Compound; Space group; System; Theory; Remark; Result
monoclinic HfO2; -; N replacing O, O site, CN = 3 (Hf), d_avg = 2.08 Å, M = 1 μB (q = +6), 0 μB (q = +5), metastable at q = +5; HISS; "it has rearranged away from the named sites; an unsure charge correction; the host itself traps this carrier about as well; this method missed its lab check"; "transition level ε(5+/6+) measured from the VBM 0.89 eV; transition level ε(5+/6+) measured down from the CBM 5.68 eV"
TiSi2; Fddd; Pt migration by the vacancy mechanism, on Si's site, paired with a vacancy of Si, axes a < b < c; PBEsol on r²SCAN geometries; "not checked against measurements; an upper bound; activation energies built on it missed their lab check"; "migration energy along [1-10] 1.22 eV; upper bound on the 3D migration barrier 1.30 eV; highest transition-state energy among the impurity hops, referenced to the ground-state impurity–vacancy complex 0.84 eV"
H-terminated Ge(110); -; neutral Al atom on Ge's site, in-plane supercell area 1.36 nm²; r²SCAN+rVV10; -; "bond-averaged d(Al–host) for Al in the surface atomic layer 2.49 angstrom; ⟨d(Al–host)⟩ for Al in atomic layer 2 2.46 angstrom; average bond distance ⟨r⟩ to the surrounding host atoms for Al in the third atomic plane 2.45 angstrom; mean length of the Al atom's bonds to the host (in the fourth atomic layer) 2.45 Å; average bond length between an Al atom in the sixth atomic layer and its host neighbors 2.44 angstrom; mean length of the Al atom's bonds to the host (in the top atomic layer, without that site's H) 2.42 Å"
OH_ads on iridium (111); -; -; optB88-vdW//rev-vdW-DF2; the same calculation in rev-vdW-DF2 missed its lab check; formation energy referenced to gas-phase H2O and H2 0.18 eV
NiAl(110) with 1.1 Cl per nm² on its terrace; -; etch step *Al + *Cl → AlCl(g) (the Al is an adatom, and takes Cl from the terrace), 0.92 nm² cell; r²SCAN+rVV10; "not checked against measurements; a higher saddle may lie on the way"; "activation barrier 0.12 eV; transition-state energy relative to the adsorbed products 1.35 eV; max_(i<j) (E_j − E_i) along the reaction path, including desorption 2.86 eV"
amorphous Si4O5N2; -; reaction Si-N + H2O → Si-OH + H-N of one molecule with one Si-N bond, at one 1.73 Å bond picked as typical, with the attacked Si bonded to 2 O and 2 N, and the leaving N to 3 Si at angles of 107° and 129° to the bond; PBE0-D3(BJ) on r²SCAN+rVV10 geometries; a learned potential made the glass; "calculated band gap at Γ of the host cell before the molecule is added 6.73 eV; calculated Γ–Γ gap of the periodic cell at the reactant-complex geometry 6.54 eV"
bare TiN(100); -; "bis(ethylcyclopentadienyl)ruthenium adsorbed on a full inhibitor layer of pyrrole (bound by pyrrole → C4H4N* + ½ H2; 3.9 per nm²), less one molecule per cell,, 1.78 nm² cell"; optB88-vdW//r²SCAN+rVV10; "not checked against measurements; the adsorbed precursor has a lower state, perhaps behind a barrier; the inhibitors move aside, over an unknown barrier"; adsorption energy of the intact molecule, negative when bound -1.32 eV
CH2CHO_ads on molybdenum (110); -; -; r²SCAN+rVV10//rev-vdW-DF2; the same calculation in rev-vdW-DF2 missed its lab check; energy of formation from CH4(g), H2O(g) and H2(g) 0.73 eV
interstitial O2 in low-density a-InGaZnO4 (4.75 g/cm³); -; site adjoining a void, optimized at q = 0 to O2 of spin multiplicity 3, one O with no M–O bond, the other with a 2.45 Å bond to Zn, ε_F at the CBM, chemical potential set by O2 gas; r²SCAN; "a learned potential made the glass; not checked against measurements, and a related check on crystals missed; without dispersion; one site in one model; includes a lasting rearrangement of the glass"; formation energy in charge state -1 -0.69 eV
gaseous As(OEt); -; name: ethoxoarsenic; binary-encounter-Bethe (BEB) theory on Hartree-Fock orbitals with an ωB97M-V threshold; not checked against measurements; "ionization rate constant K_iz for Maxwellian electrons at T_e = 2 eV 4.4e-16 m³/s; ionization rate constant K_iz for Maxwellian electrons at T_e = 3 eV 2.8e-15 m³/s; ionization rate constant K_iz for Maxwellian electrons at T_e = 5 eV 1.6e-14 m³/s; ionization rate constant K_iz for Maxwellian electrons at T_e = 10 eV 7.5e-14 m³/s"
gaseous BaCl; -; name: barium monochloride; PBE0-D3(BJ)//ωB97X-D3(BJ); not checked against measurements; "vertical ionization energy 5.01 eV; first adiabatic ionization energy 4.99 eV; vertical EA 0.88 eV; adiabatic electron affinity (AEA) 0.93 eV; vertical detachment energy of the anion 0.93 eV"
amorphous In-Ga-Zn-O (In:Ga:Zn = 3:1:2); -; "O atom (bonded to 1 In and 2 Ga; 3.09 Å from the defect) at interstitial H (charge -1; as H on metal; nearest metals In at 1.7 Å, In at 3.1 Å, In at 3.3 Å, Ga at 3.6 Å and Zn at 3.7 Å)"; HSE06 on r²SCAN geometries; "such values missed their lab check; a learned potential made the glass; usually not the lowest form at this charge"; C_Q (e²qQ/h) of ¹⁷O 5.35 MHz
tetragonal (P42/nmc) ZrO2 with Al on 6.25% of the cation sites and compensating vacancies on 1.56% of the O sites; -; clamped to the polar phase's (111) plane at +2% biaxial strain, in its own lowest orientation, one quasi-random Zr30Al2O63 cell; HSE06 on r²SCAN+rVV10 geometries; "not checked against measurements; the polar phase is strongly distorted; the tetragonal cell is distorted, and is tetragonal only on average"; "highest occupied energy level vs. that of the ferroelectric Pca2_1 film, aligned on the anions -0.11 eV; lowest unoccupied level relative to that of the polar Pca21 film, aligned at the anions 0.23 eV"
α-cristobalite SiO2(101) surface with 4.9 NH2/nm²; -; band of the N-H stretch of NH bonded to Hf and Si (one mode per cell) at the reacting site after the step N-H* + HfCl4 → N-HfCl3* + HCl, 1.6 nm² per periodic cell; GGA-PBEsol; "not checked against measurements; one of several forms of this termination; the product may have lower forms; rough, from few k-points"; IR intensity per cell summed over both in-plane directions 31 km/mol
amorphous In-Ga-Zn oxide (In:Ga:Zn = 2:1:1); -; O atom (neighbours Zn at 1.96 Å (which has 4 O), In at 2.10 Å (6 O), In at 2.12 Å (5 O), In at 2.30 Å (6 O)), defect-free, quenched sample 4, 1 eV broadening, energy scale calibrated to ZnO's measured peak; r²SCAN with half a core hole; "such values missed their lab check; a learned potential made the glass"; "leading-edge position of the O K-edge XAS at σ_abs = 0.25 Mb 531.71 eV; O K-edge XAS centroid (528–548 eV) 538.81 eV; O K-edge XAS peak position (1st of 4 peaks) 533.4 eV; photon energy of O K-edge absorption peak 2 of 4 537.5 eV; E_peak (O K-edge absorption, peak 3 of 4) 539.4 eV; O K-edge XANES peak energy (peak 4 of 4) 547.2 eV"
NbRh3; P63/mmc, hexagonal; -; RPBE; not checked against measurements; "total Fermi surface area, summed over both spins 32.6 Å⁻²; Fermi velocity averaged over the Fermi surface 5.00 ×10⁵ m/s; DOS at E_F 0.662 states/(eV atom)"